Computed values

According to HSE, CsK₂Tl₃I₆ in Cm (remark: doubtful: it includes the strain energy of another functional's geometry) has an energy of mixing from KTlI2 and CsTlI2 in the R3m structure of 2.933 meV/atom. At the HSE level, Cs₂KTl₃I₆ in Cm (remark: doubtful: it includes the strain energy of another functional's geometry) shows an energy of mixing from KTlI2 and CsTlI2 in the R3m structure of 3.086 meV/atom.